Simulation summary

Compound & Symmetry & Case & Theory & Remark & Result \\
\hline
bare monoclinic ZrO2(-111) & - & adsorbed product of the step Hf(NMe2)3* → Hf(NMe2)2* + NMe2* (earlier: Hf(NMe2)4 dissociates at its bond to NMe2), coverage 0.75 per nm² & r2SCAN on r2SCAN+rVV10 geometries & the product may have lower forms & adsorbate-induced vacuum level shift relative to the adsorbate-free surface -0.98 eV \\
amorphous SiO2 with 4.1 OH per nm² & - & N atom (in a molecule with no bond to the surface; bonded to 2 H and C; accepting an H bond from O, donating 2 H bonds to O) of intact adsorbed tBuNH2, coverage 0.69 per nm² & r2SCAN on r2SCAN+rVV10 geometries & one small patch, and a learned potential made the glass; the surface is metastable, as it has a lower form; at best metastable, as a reacted form is lower & ground-state Bader charge of N -1.23 e; net Bader charge of the core-ionized nitrogen atom, core-hole charge included -1.25 e; gain in QTAIM electron population of the adsorbate due to the core hole (exaggerates the charge transfer) 0.17 \\
aqueous cleavage of the Si-C bond of Si(OH)F2-CH2SiH3 (a cluster model of SiC or SiCO) by two HF molecules & - & 3 more waters included explicitly, 1 mol dm⁻³ etchant with its components already associated, proceeds associatively & r2SCAN-D4/SMD//B3LYP-D4 & this method missed its lab check & ΔG(separated reactants → product complex) at 25 °C -92.9 kJ mol⁻¹ \\
gas-phase reaction WMeF5 → WF5 + Me & - & - & a collision-limit estimate on PBE0-D3(BJ) & not checked against measurements & log₁₀ of the upper-bound high-pressure-limit rate coefficient in s⁻¹ at 200 °C -2.7; log₁₀ of the upper-bound high-pressure-limit rate coefficient in s⁻¹ at 300 °C 1.0 \\
hydroxylated α-Al2O3(0001) with a bridging OH density of 15.3 nm⁻² & - & band of the bend of OH bonded to two Al (mixed with the bend of OH bonded to two Al and Ti; the 2nd highest in wavenumber of 3 such; one mode per cell) at the reacting site after the step O-SiMe3* + TiCl4 → O-TiCl3* + SiMe3Cl (earlier: SiMe3(NMe2) binds at O-H and loses NMe2 as HNMe2), supercell cross-section 1.4 nm² & r2SCAN+rVV10 & such values missed their lab check in r2SCAN+rVV10; the product may have lower forms; less sure, as it couples to atoms that were held & harmonic normal-mode frequency 860 1/cm \\
HfH(cyclo[CCHCHCHCH])Cp adsorbed on Hf/N-terminated HfN(100) & - & - & RPBE//rev-vdW-DF2 & the same calculation in rev-vdW-DF2 missed its lab check & E_f [reference phases: Hf(s), CH4(g), H2(g)] 10.67 eV \\
monoclinic HfO2 & P21/c, monoclinic & yttrium–copper complex (Y_Hf–Cu_i), charge +1, spin 1/2, about C1 symmetry, nucleus: Hf with 7 O at 2.05 to 2.23 Å and 1 Cu at 2.55 Å, 2.55 Å from the atom with the most spin & DD-PBE0 on HSE06 geometries & - & ∫(ρ↑ − ρ↓) dV over the atom's Voronoi cell -0.006 electrons \\
NbSi2 & P6222, hexagonal & vacancy-mediated lanthanum diffusion, substituting for Si, as a complex with a vacant Si site & optB86b-vdW on r2SCAN geometries & not checked against measurements; activation energies built on it missed their lab check & activation energy for migration in the [001] direction 2.42 eV; upper bound on the 3D migration barrier 2.92 eV; highest saddle-point energy for solute jumps, relative to the most stable solute–vacancy pair 2.42 eV \\
wurtzite AlN & P63mc & Hf on Al's site next to Li on Al's site, charge +1, spin 1, about Cs symmetry & PBEsol on HSE06 geometries & - & summed spin population Σρ(Al) 0.04 electrons; summed spin population Σρ(Hf) 0.01 electrons; summed spin population Σρ(Li) 0.07 electrons; summed spin population Σρ(N) 1.89 electrons \\
P-4m2 InAlP2 with 6.8×10²⁰ Zn atoms/cm³ occupying 6.25% of the Al positions & - & ordered alloy supercell, periodic charge-neutral doping, pristine r2SCAN lattice constants, SOC not included & LAK on r2SCAN geometries & not checked against measurements & Ω_cell × rms hole–dopant matrix element Mkk′ for k and k′ 0.55 Å⁻¹ apart at 0.19 eV from the band edge 44 eV Å³ \\
hexafluoroacetylacetone (enol) adsorbed on β-Si3N4(0001) with 6.0 OH and 6.0 NH per nm² & - & undissociated, 0.67 molecules/nm² & r2SCAN+rVV10 & not checked against measurements; the surface is metastable, as it has a lower form & ΔE_ads (negative means binding) -0.77 eV \\
amorphous In-Ga-Zn-O (In:Ga:Zn = 3:2:1) & - & O atom (bonded to 3 Ga; 3.07 Å from the defect) at an O vacancy (charge 0; the missing O was bonded to 2 In and 1 Ga; nearest metals In at 1.7 Å, In at 1.9 Å, Ga at 2.6 Å, Ga at 3.1 Å and Ga at 3.4 Å) & r²SCAN & such values missed their lab check; a learned potential made the glass & ¹⁷O quadrupolar coupling constant C_Q 5.11 MHz; η (EFG) 0.43 \\